First-principles data

alpha-quartz SiO₂, S-Hf pair (S_O–Hf_Si), defect charge of 0 by r²SCAN → average Bader charge of 2 O atoms 2.4 Å from the defect center -1.44 e, Bader charge of one O atom 2.7 Å from the defect center -1.43 e, Bader charge of one Si atom 2.7 Å from the defect center 3.12 e, Bader charge of one O atom 3.2 Å from the defect center -1.62 e, Bader charge of one O atom 3.3 Å from the defect center -1.62 e, Bader charge of one Si atom 3.3 Å from the defect center 3.22 e
Si(100)-(2×1), with one NH2 and one H on each dimer, and every NH2 on the same side of the row, band of the symmetric C-H stretch of CH3 bonded to C (3 modes per cell) at the reacting site after the step N-H* + Hf(NEtMe)4 → N-Hf(NEtMe)3* + HNEtMe, 1.2 nm² cell by PBEsol (remark: the product may have lower forms) → intensity-weighted mean harmonic frequency 2939 1/cm
NiAl (Pm3̄m, no. 221), vacancy-assisted Os migration, starting from an Os_Al–V_Al pair, whose minimum-energy arrangement puts Os on the Ni sublattice by optB86b-vdW on r2SCAN geometries (remark: not checked against measurements; a lower, disordered structure isn't counted) → solute–vacancy binding energy (positive = attractive) 0.31 eV
single platinum adatom at the B-type step edge, with its triangular microfacet, on silver (111) by transition-state theory on PBEsol with r2SCAN+rVV10's prefactor (remark: the same calculation in r2SCAN+rVV10 missed its lab check on barriers; the adatom is metastable, as it's lower once it enters or rearranges the surface; the prefactor is assumed, and may be tenfold off; only a scale, as the barrier is under 3 kT) → rate constant k(25 °C) per path for descent of the step by the exchange mechanism 1e+12 s⁻¹, rate constant k(100 °C) per path for descent of the step by the exchange mechanism 1.1e+12 s⁻¹, rate constant k(250 °C) per path for descent of the step by the exchange mechanism 1.1e+12 s⁻¹, rate constant k(400 °C) per path for descent of the step by the exchange mechanism 1.1e+12 s⁻¹
the gas-phase ion-pair formation e⁻ + Ge(allyl)Cl3 → GeCl3⁻ + allyl⁺ + e⁻ by CCSD(T)//ωB97X-D3(BJ) (remark: not checked against measurements) → thermochemical threshold at 0 K 7.05 eV
amorphous In-Zn-O with In:Zn = 2:1, Zn atom (bonded to 4 O; 2.34 Å from the defect) at an O vacancy (charge +2; the missing O was bonded to 1 In and 3 Zn; nearest metals Zn at 1.9 Å, Zn at 2.3 Å, Zn at 2.4 Å, In at 2.5 Å and In at 3.3 Å) by LAK on r2SCAN geometries (remark: such values missed their lab check; a learned potential made the glass) → ⁶⁷Zn quadrupolar coupling constant C_Q 22.9 MHz
AlI₃ adsorbed on Al-terminated Al₃Ta(110) with 17.2 × 10¹⁴ atoms/cm² of predeposited Al, periodic surface cell of 1.4 square nanometres by optB88-vdW//rev-vdW-DF2 (remark: the same calculation in rev-vdW-DF2 missed its lab check on clean surfaces) → binding energy to the surface (negative if bound) -1.66 eV, adsorption energy relative to that on the clean surface (positive = destabilized) 0.94 eV
2H-WS₂ (P6₃/mmc, no. 194), H-vacancy pair (Hᵢ–Va_W), 2H polytype, at the measured lattice, charge 0, Cs symmetry, local vibrational mode: the highest of 3, mainly a stretch of S-H by r²SCAN → 1D anharmonic fundamental frequency along this mode 2452 1/cm, anharmonic first-overtone frequency 4781 1/cm, anharmonic v = 0 → 1 transition wavenumber on deuteration (H → D) 1784 1/cm, ν(H)/ν(D) (anharmonic) 1.374, relative frequency shift due to anharmonicity Δν_anh/ν_harm -4.7 %
product complex of the gas-phase ligand exchange Rh(hfac)(CO)2 + SiH(CH3)3 → RhH(CO)2 + Si(CH3)3(OC(CF3)(CHC(CF3)(O))), singlet; hfac: hexafluoroacetylacetonate by r2SCAN-D4//ωB97X-D3(BJ) (remark: not checked against measurements) → enthalpy minus the summed enthalpies of the isolated reactants, all at 298 K 23.5 kJ mol⁻¹
monoclinic Ga₂O₃, Sn-Be pair (Sn_Ga–Be_Ga), lowest-energy configuration for each charge state by HSE06 (remark: not checked against measurements) → transition level ε(+1/0) measured from the VBM 0.83 eV, pressure derivative of the (+1/0) level position above the valence-band maximum -6 meV/GPa, d(E_C − E_T)/dp, +1/0 level 52 meV/GPa
amorphous indium gallium zinc oxide with an atomic ratio of In:Ga:Zn = 1:2:1, Ga atom (bonded to 4 O; to 5 O without the defect; 2.59 Å from the defect) at interstitial H (charge -1; as a hydroxyl; nearest metals Zn at 2.5 Å, Zn at 2.5 Å, Ga at 2.6 Å, Ga at 2.6 Å and Ga at 2.9 Å) by r²SCAN (remark: such values missed their lab check; a learned potential made the glass; metals trap two of the electrons, and in HSE06 such forms are almost never as stable as charge +1; includes a lasting rearrangement of the glass) → ⁷¹Ga C_Q 14.7 MHz, electric field gradient asymmetry parameter 0.23
aqueous [Ce(C4H5NO4)(H2O)6]⁺, tricapped trigonal prismatic, doublet, ligand bound by 1 amine N and 2 carboxyl O; ligand, in any protonation state: iminodiacetate by B3LYP-D4/C-PCM with no outer waters (remark: a structure keeps a stray imaginary mode) → Ce–O(carboxyl) distance 2.437 Å, r(Ce–N_amine) 2.711 Å, shortest Ce–OH2 bond length 2.619 Å, longest Ce–OH2 bond length 2.657 Å
gaseous InCl3(CO), name: carbonyltrichloroindium by ωB97M-V//ωB97X-D3(BJ) → ΔE for relaxation of the anion from the neutral geometry to a weakly bound fragment complex -1.59 eV
sixfold-coordinated site on the α-AlF₃ (011̄2) surface, reaction Al(hfac)2* + F* → Al vacancy + AlF(hfac)2(g) at a top Al atom (originally bonded to 6 F), in-plane supercell area: 1.92 nm2 by r2SCAN+rVV10 (remark: not checked against measurements; a state may be metastable) → E_des of the etch product 5.84 eV
bare Ge(100), with buckled dimers (p(2×2)), C atom (in C6H18N3Sn; bonded to 3 H and N; one of 6 alike) of reacted Sn(NMe2)4 (split into C6H18N3Sn (on Ge) and C2H6N (on Ge)), coverage 0.78 per nm² by HSE06 ΔSCF on r2SCAN+rVV10 geometries (remark: its lab check passed, but had no case like this; other products may be lower) → C 1s binding energy (referenced to the vacuum level of the adsorbate-free surface, calibrated to one measured line) 290.38 eV
Ru₂Al₃ (I4/mmm, no. 139), dissolved Bi, rich limits from the elemental reference phases or the onset of spontaneous vacancy formation, neglecting secondary compound phases by RPBE on r2SCAN geometries (remark: the same calculation in r2SCAN missed its lab check; this route is in doubt) → Q (V_Ru mechanism, equilibrium, Ru-rich, from the most stable site) 7.35 eV, equilibrium activation energy for diffusion by the Al vacancy mechanism, relative to its most stable site (Ru-rich limit) 2.64 eV, equilibrium activation energy for diffusion by the Ru vacancy mechanism, relative to its most stable site (Al-rich limit) 3.23 eV, Q (V_Al mechanism, equilibrium, Al-rich, from the most stable site) 4.13 eV
the reactant complex of the gas-phase abstraction WCl5 + GeH3 → WCl4 + GeH3Cl, triplet by ωB97M-V//ωB97X-D3(BJ) (remark: not checked against measurements; strong spin-orbit coupling is left out) → enthalpy minus the summed enthalpies of the isolated reactants, all at 298 K -17.4 kJ mol⁻¹
amorphous In-Ga-O with In:Ga = 1:5, O atom (bonded to 3 Ga at 1.88 to 1.94 Å), defect-free, melt-quenched sample 5 by LAK on r2SCAN geometries (remark: such values missed their lab check; a learned potential made the glass) → ¹⁷O C_Q 5.90 MHz
BN (F-43m), C on B's site next to Mg on B's site, in its lowest form at each charge by HSE06 (remark: not checked against measurements) → CTL (+1/0) referenced to the valence band edge, cell volume changed hydrostatically by -1.5% 0.084 eV, CTL (+1/0) referenced to the valence band edge, cell volume changed hydrostatically by +1.5% 0.082 eV, (+1/0) transition level above the valence band maximum under -2% biaxial (001) in-plane strain, for the lowest-energy orientation 0.016 eV, (+1/0) charge transition level above the VBM at -1% strain under uniaxial stress along [110], most favorable defect orientation 0.045 eV, (+1/0) charge transition level above the VBM at +1% strain under uniaxial stress along [110], most favorable defect orientation 0.035 eV
rock salt AlN with Mg on 8.33% of the cation sites and Sn on 8.33% of the cation sites, stress-free, one quasi-random Al40Mg4Sn4N48 cell by r2SCAN+rVV10 → ECN(Al) 5.9, average bond length of Al 2.037 Å, ECN(Sn) 6.0, average bond length of Sn 2.117 Å, ECN(Mg) 5.9, average bond length of Mg 2.128 Å
gas-phase electron-impact dissociative ionization Ru(CO)₃(OH₂) + e⁻ → CO⁺ + Ru(CO)₂(OH₂) + 2e⁻ by CCSD(T)//ωB97X-D3(BJ) (remark: not checked against measurements; some of this molecule's thresholds have a large triples correction) → thermochemical threshold at 0 K 15.47 eV
(2×2)-O_hcp/Ru(0001) at θ_O = 0.25, Br atom (bonded to Ti, and to 2 Ru of the surface; Br-Ti 2.86 Å, Br-surface Ru 2.61 to 2.62 Å) of intact adsorbed TiBr4, areal coverage of 0.99 per square nanometer by r2SCAN on r2SCAN+rVV10 geometries (remark: partly dissociated, with a bond stretched by over 18%; at best metastable, as a reacted form is lower; a bond of the surface opens) → ground-state Bader charge of Br -0.36 e, final-state Bader charge of Br, including the core-hole charge 0.05 e, change in adsorbate Bader electron population from the ground state to the core-hole state (overestimates electron transfer) 0.69
diffusion of the interstitial O along the Σ11 (113)[1-10] symmetric tilt grain boundary in L12 Al3Sc by PBEsol (remark: not checked against measurements) → defect segregation energy with respect to bulk Al₃Sc (negative = bound) -1.06 eV
Nd-doped monoclinic HfO₂ (P21/c) with Nd on 6.25% of cation sites and charge-compensating vacancies on 1.56% of O sites, in-plane lattice fixed to the polar phase's (001) plane at 0% biaxial strain, most stable orientation of this phase, one Hf₃₀Nd₂O₆₃ special quasirandom structure by r²SCAN (remark: not checked against measurements) → ΔE vs. polar Pca21 film -29.7 meV per formula unit
gaseous Hf(CF3)(NMe2)3⁻, doublet, anion of: tris(dimethylamido)(trifluoromethyl)hafnium by ωB97X-D3(BJ) (remark: the ion is at best metastable) → maximum N–Hf–N valence angle 126 deg
CuAu-I ordered InGaAs2 (P-4m2), vacancy of As next to interstitial H, In and Ga in alternate (001) planes (the real alloy is mostly random), charge +2, C2v symmetry, atom: the defect's H, with 2 In as neighbours by r²SCAN (remark: the structure may be metastable in r2SCAN) → largest wavenumber from the one-atom partial Hessian (rest of the lattice frozen) 945 1/cm, Einstein wavenumber along the intermediate principal axis (all other atoms fixed) 679 1/cm, Einstein wavenumber along the softest principal axis (all other atoms fixed) 555 1/cm
gaseous Hf(CH3O)3I by ωB97X-D3(BJ) → electric dipole magnitude 3.94 D
zinc-blende ZnS, vacancy-Mg pair (Va_Zn–Mg_Zn), lowest-energy state along the hop path by r²SCAN (remark: a rival form or path lies close; not checked against measurements) → V_rel (q = -2, E_F = VBM) -3.3 Å³, V_rel (q = -2, E_F = CBM) -22.0 Å³
amorphous In-Ga-O with In:Ga = 1:2, In atom (neighbours O at 2.03, 2.11, 2.13, 2.18 and 2.19 Å; nearest metal Ga at 3.18 Å; 2.44 Å from the defect) at an O vacancy (charge +2; the missing O was bonded to 2 In and 2 Ga; nearest metals Ga at 2.3 Å, In at 2.4 Å, Ga at 2.4 Å, In at 2.4 Å and Ga at 3.3 Å) by r²SCAN (remark: not checked against measurements; a learned potential made the glass; without the cell's charged background, about 0.2 eV higher per unit of positive charge; with the core hole its sign may differ) → initial-state In 1s core-level binding energy shift relative to the In average in the defect-free film 0.12 eV, initial-state chemical shift of the In 1s XPS binding energy from the same atom's defect-free value 0.45 eV
SiH3(NMe2) adsorbed on fluorinated MgO(111), with 13.1 bridging F per nm², molecular adsorbate, areal density 1.09 nm⁻² by r2SCAN+rVV10 → surface deformation energy 0.01 eV, E(adsorbate in adsorbed geometry) − E(relaxed free adsorbate) 0.01 eV, interaction energy of the deformed adsorbate and surface -0.41 eV, dispersion component of the adsorption energy from the nonlocal correlation functional -0.27 eV
V₂N (P3̄1m, no. 162), interstitial Cr (Crᵢ) by r²SCAN (remark: not checked against measurements) → heat of solution of Cr from bulk chromium 4.80 eV
amorphous indium gallium zinc oxide with an atomic ratio of In:Ga:Zn = 5:1:3, Ga atom (bonded to 5 O; 3.53 Å from the defect) at an O vacancy holding one H (charge +1; as H on metal; the missing O was bonded to 2 In and 2 Zn; nearest metals In at 1.9 Å, Zn at 2.0 Å, Zn at 2.4 Å, In at 2.6 Å and Ga at 3.5 Å) by r²SCAN (remark: such values missed their lab check; a learned potential made the glass; the sign means little, as η is near 1) → ⁷¹Ga C_Q -11.9 MHz, electric field gradient asymmetry parameter 0.97